Computed values

Ca₃BN₃ in #123, nitrogen-on-boron antisite defect (N_{B}), in the growth environment that most promotes this defect; r2SCAN with HSE06 band edges (remark: further charges may be stable); formation energy in the 0 charge state with the Fermi level at the valence band maximum: 1.73 eV; formation energy in the -1 charge state with the Fermi level at the valence band maximum: 2.81 eV; formation energy in the -2 charge state with the Fermi level at the valence band maximum: 4.43 eV
BaAgSF in #129, nitrogen substitutional on sulfur (N_{S}); r2SCAN with HSE06 band edges; full width at half maximum of the emission band at 300 K for hole capture at charge -1: 0.48 eV
brannerite-type cadmium metavanadate, vanadium-on-cadmium antisite defect, in the growth environment that most promotes this defect; r2SCAN with HSE06 band edges (remark: further charges may be stable); defect formation enthalpy with the Fermi energy at midgap: -0.21 eV
CdZn₄Se₄S in #44, vacancy on the zinc sublattice (V_{Zn}), Wyckoff 4d, x = 0, y = 0.2, z = 0.02; r2SCAN with HSE06 band edges (remark: further charges may be stable); ZPL (e⁻ capture at q = -1): 1.23 eV; Franck–Condon relaxation energy on electron trapping by the -1 charge state: 0.37 eV; mean phonon energy Eph for capture of an electron by the -1 charge state: 20 meV; lower limit on the Huang–Rhys factor for electron capture by a center of charge -1: 18.6; classical barrier for nonradiative electron capture in the -1 charge state: 0.50 eV; luminescence band maximum for radiative capture of an electron by the defect with charge -1: 0.86 eV
delta-tantalum nitride, dilute W impurity; DFT-r2SCAN (remark: it replaces Ta); solution energy at the solubility limit: 1.75 eV; volume change: -1.0 Å³ per solute atom
TbV₄Fe₈ in #139, (101) surface, Fe-terminated, with V beneath and, on the other side, TbV₂Fe₂-terminated, with Fe beneath; DFT-r2SCAN; average surface energy: 2.35 J/m2; average isotropic surface stress (positive = tensile): 1.5 N/m
Rb6InP3S14 in C2/c, N on S's site, site 8f at 0.13 0.39 0.24; DD-RSH-CAM; (+/0) level relative to the valence band maximum: 0.97 eV; (+/0) level's depth below the conduction band minimum: 3.24 eV; (0/-) level relative to the valence band maximum: 2.31 eV; (0/-) level's depth below the conduction band minimum: 1.90 eV
Ca4GeN4 in P21/c, interstitial Ge, in the growth that favours it most; r2SCAN with HSE06 band edges (remark: further charges may be stable); defect formation enthalpy with the Fermi energy at midgap: 2.86 eV
GdFeO3-type BiRhO₃, vacancy on the oxygen sublattice (V_{O}), on the 8d position, fractional coordinates 0.19, 0.54, 0.67; r2SCAN with HSE06 band edges; no. of unpaired electrons for defect charge 0: 0.00; no. of unpaired electrons for defect charge -1: 1; no. of unpaired electrons for defect charge -2: 0.00
BaSnS₃ in #62, vacancy on the barium sublattice (V_{Ba}), in the growth environment that most promotes this defect; r2SCAN+rVV10 with HSE06 band edges (remark: further charges may be stable); formation energy in the +4 charge state with the Fermi level at the valence band maximum: -0.56 eV; formation energy in the +2 charge state with the Fermi level at the valence band maximum: 0.10 eV; formation energy in the +1 charge state with the Fermi level at the valence band maximum: 1.55 eV; formation energy in the 0 charge state with the Fermi level at the valence band maximum: 1.45 eV; formation energy in the -2 charge state with the Fermi level at the valence band maximum: 3.40 eV
antiperovskite Ca₃BiN, carbon substitutional on nitrogen (C_{N}); r2SCAN with HSE06 band edges; full width at half maximum of the emission band at 300 K for hole capture at charge -1: 0.29 eV
alpha-iodic acid, (101) surface, O-terminated, with O beneath, from the bulk band edges; DFT-HSE06; IP: 8.19 eV
praseodymium indate perovskite, vacancy on the indium sublattice (V_{In}); DFT-HSE06 (remark: 4f levels left out); (+/3-) level relative to the valence band maximum: 1.20 eV; (+/3-) level's depth below the conduction band minimum: 3.00 eV
aluminum arsenide (AlAs), interstitial vanadium diffusion, +2 charge state, unpaired electrons: 3; DFT-r2SCAN; 3D migration energy barrier Em: 1.80 eV
Hf₅S₈ in #166, (011̄2) surface, Hf₂S₄-terminated, with Hf₃S₄ beneath; DFT-r2SCAN; workfunction: 4.44 eV
bismuth oxyiodate (BiO(IO₃)) in #29, zirconium substitutional on bismuth (Zr_{Bi}); r2SCAN+rVV10 with HSE06 band edges; full width at half maximum of the emission band at 300 K for hole capture at charge -1: 0.54 eV